At the r2SCAN level, Ti2W3SbAs9 (C2/m) shows a formation energy of -0.30 eV per atom.
According to r2SCAN, monoclinic LaCuOI2 (P2_1/m) has a bulk modulus of 18 GPa.
According to r2SCAN, hexagonal ordered CaMg0.5Hg1.5O3 (P6_3/mcm) has a shear modulus of 20 GPa and a Young's modulus of 56 GPa.
At the r2SCAN level, monoclinic ZrWTeO8 (P2) shows a formation energy of -2.19 eV per atom.
At the r2SCAN+rVV10 level, monoclinic Cs6Tl2YTe4F23 (P2/m) shows a formation energy of -2.63 eV per atom.
According to r2SCAN+rVV10, triclinic ordered Rb0.25Na0.25Li1.5Si2O5 (P1) has a formation energy of -2.77 eV per atom.
According to vdW-DF-cx, berndtite (SnS2) (P-3m1) has a net magnetic moment of 0.00 μB per atom.
According to r2SCAN, orthorhombic ordered Cs1.75Li0.25PtBr2Cl4 (Cmm2) has a formation energy of -1.38 eV per atom.
At the r2SCAN level, orthorhombic TaNbC (Pmc2_1) shows a net magnetic moment of 0.00 μB per atom.
At the r2SCAN level, tetragonal Ti2ReGa5 (P4/mmm) shows a net magnetic moment of 0.00 μB per atom.
According to r2SCAN, the (01-11) facet of trigonal Ti3Zn2N2 (P-3m1) has a work function of 3.50 eV.
According to r2SCAN, tetragonal Ba2Y2Sc6Zn2In2O3 (I4/mmm) (remark: the magnetic order is undecided) has a net magnetic moment of 0.11 μB per atom.